Computed values

| Formula | Space group | Method | V/N [Å³ per atom] |
|---|---|---|---|
| Li2Cd2PBi | R3m | DFT (r2SCAN) | 23 |